## ThSbTe (space group P4/nmm)
PBEsol with the coupling to phonons results
linear specific heat coefficient: 3.96 mJ/(mol K²)

## PtRa2 (space group Fd-3m)
PBEsol with the coupling to phonons results
linear specific heat coefficient: 6.99 mJ/(mol K²)

## VGa3 (space group I4/mmm)
PBEsol with the coupling to phonons results
linear specific heat coefficient: 2.82 mJ/(mol K²)

## PbIn (space group R-3m)
PBEsol with the coupling to phonons results
linear specific heat coefficient: 4.66 mJ/(mol K²)

## RhTi2B2 (space group Cmmm)
PBEsol with the coupling to phonons results
linear specific heat coefficient: 9.30 mJ/(mol K²)

## SnAuLi2 (space group F-43m)
PBEsol with the coupling to phonons results
linear specific heat coefficient: 3.30 mJ/(mol K²)

## A15 Ti3Sb
PBEsol with the coupling to phonons results
linear specific heat coefficient: 44.56 mJ/(mol K²)

## PtSrSi3 (space group I4mm)
PBEsol with the coupling to phonons results
linear specific heat coefficient: 5.28 mJ/(mol K²)

## Bi2OsZr6 (space group P-62m)
PBEsol with the coupling to phonons results
linear specific heat coefficient: 41.37 mJ/(mol K²)

## YO (space group Fm-3m)
PBEsol with the coupling to phonons results
linear specific heat coefficient: 3.68 mJ/(mol K²)

## SrPdP (space group P63/mmc)
PBEsol with the coupling to phonons results
linear specific heat coefficient: 5.75 mJ/(mol K²)

## PtTc2 (space group R-3m)
PBEsol with the coupling to phonons results
linear specific heat coefficient: 6.71 mJ/(mol K²)

## LiSc2Ru (space group Fm-3m)
PBEsol with the coupling to phonons results
linear specific heat coefficient: 9.11 mJ/(mol K²)

## Sn2Th (space group Cmcm)
PBEsol with the coupling to phonons results
linear specific heat coefficient: 3.47 mJ/(mol K²)

## In2Ti4CN (space group P-3m1)
PBEsol with the coupling to phonons results
linear specific heat coefficient: 10.47 mJ/(mol K²)

## CdAgPd2 (space group I4/mmm)
PBEsol with the coupling to phonons results
linear specific heat coefficient: 2.71 mJ/(mol K²)

## YC4 (space group Cmcm)
PBEsol with the coupling to phonons results
linear specific heat coefficient: 2.71 mJ/(mol K²)

## CuLaSiH (space group P3m1)
PBEsol with the coupling to phonons results
linear specific heat coefficient: 6.58 mJ/(mol K²)

## Cu2BaP2 (space group I4/mmm)
PBEsol with the coupling to phonons results
linear specific heat coefficient: 8.62 mJ/(mol K²)

## InTi2N (space group P63/mmc)
PBEsol with the coupling to phonons results
linear specific heat coefficient: 7.19 mJ/(mol K²)

## Sn2IrCa (space group Cmcm)
PBEsol with the coupling to phonons results
linear specific heat coefficient: 4.52 mJ/(mol K²)

## YbBi2 (space group Cmcm)
PBEsol with the coupling to phonons results
linear specific heat coefficient: 5.33 mJ/(mol K²)

## Pd2NaSb (space group Fm-3m)
PBEsol with the coupling to phonons results
linear specific heat coefficient: 6.94 mJ/(mol K²)

## BeIrThSi2 (space group I4mm)
PBEsol with the coupling to phonons results
linear specific heat coefficient: 4.97 mJ/(mol K²)